Calculations on the (11-20) NiAgAl<sub>3</sub> surface in R3m (d<sub>slab</sub> = 5.7 Å) with HSE12s yield a work function φ of 4.27 eV.

With HISS+SOC, we obtain for the (110) surface of Ta2VMo3 in P4/mmm (8.9 Å film) a work function φ of 4.80 eV.

Calculations on the (101) Co<sub>2</sub>CuAl<sub>3</sub> surface in P4/mmm (d<sub>slab</sub> = 5.4 Å) with PBEsol yield a work function φ of 4.26 eV.

With r²SCAN, we obtain for the (11-20) TiPo surface in P6<sub>3</sub>/mmc (d<sub>slab</sub> = 3.7 Å) a work function φ of 3.78 eV.

With PBEsol, we obtain for a (11-20) film of La2PdCuO6 (about 8 Å thick, with S for the outermost O) a work function φ of 6.49 eV.

With HSE06, we obtain for a (100) film of CaPd<sub>4</sub>In<sub>2</sub> (film thickness ~8 Å, plane indexed on the ordered lattice) a work function φ of 4.23 eV.

With HSEsol+SOC, we obtain for the (100) YTaGe surface in P4/nmm (d<sub>slab</sub> = 6.0 Å) a work function φ of 3.86 eV.

Calculations on the (110) surface of VW2Cr3 in P4/mmm (8.4 Å film) with HISS yield a work function φ of 5.08 eV.

Calculations on the (10-10) TiFeP surface in P-62m (d<sub>slab</sub> = 20.4 Å) with PBEsol yield a work function φ of 3.77 eV.

Calculations on the (010) Ni<sub>3</sub>Cu<sub>7</sub> surface in C2/m (d<sub>slab</sub> = 3.5 Å) with PBEsol yield a work function φ of 4.98 eV.

Calculations on the (110) surface of ZrRhCuIn in F-43m (9.1 Å film) with r²SCAN yield a work function φ of 4.00 eV.

Calculations on the (10-10) surface of PtPd2Au in R-3m (8.0 Å film) with PBEsol yield a work function φ of 5.33 eV.

With TASK, we obtain for a (0001) film of Au<sub>2</sub>Ag<sub>3</sub> (thickness ≈ 12 Å, indexed as {111} in the underlying cubic cell, Pd substituted for the outermost Ag) a work function φ of 4.72 eV.

Calculations on the (010) Ni<sub>5</sub>Si surface in Cmmm (d<sub>slab</sub> = 15.3 Å) with r²SCAN (remark: doubtful) yield a work function φ of 4.85 eV.

With HISS, we obtain for the (010) Rh<sub>3</sub>CuZn<sub>2</sub> surface in Cmmm (d<sub>slab</sub> = 18.9 Å) a work function φ of 4.92 eV.

With r²SCAN, we obtain for the (110) Fe<sub>6</sub>PtPdNi<sub>2</sub> surface in P4mm (d<sub>slab</sub> = 5.6 Å) a work function φ of 4.63 eV.

With MS1, we obtain for the (10-10) TaReSi surface in P-62m (d<sub>slab</sub> = 17.8 Å) a work function φ of 4.50 eV.

Calculations on the (010) La<sub>5</sub>Ag<sub>4</sub> surface in C2/m (d<sub>slab</sub> = 6.0 Å) with r²SCAN yield a work function φ of 3.02 eV.

With WC, we obtain for the (110) Ca<sub>3</sub>Y surface in P4/nmm (d<sub>slab</sub> = 8.0 Å) a work function φ of 1.66 eV.

Calculations on the (001) β-LiSn surface in I4<sub>1</sub>/amd (d<sub>slab</sub> = 4.3 Å) with HSE06 yield a work function φ of 4.05 eV.

Calculations on a (10-10) film of WTi<sub>2</sub>O<sub>6</sub> (ca. 13 Å thick, in the ordered crystal's own setting, outermost Ti sites occupied by Nb) with HISS (remark: doubtful: this k-mesh is coarse for a metal) yield a work function φ of 3.05 eV.

Calculations on the (110) BaAu<sub>2</sub>Al<sub>3</sub> surface in C2/m (d<sub>slab</sub> = 8.4 Å) with MS0 yield a work function φ of 3.27 eV.

With SCAN+rVV10, we obtain for a sheet of Zr4TaS10 in C2/m (1 layer) a work function φ of 5.37 eV.

With HSE06, we obtain for the (110) CoPt<sub>2</sub> surface in I4/mmm (d<sub>slab</sub> = 9.6 Å) a work function φ of 5.10 eV.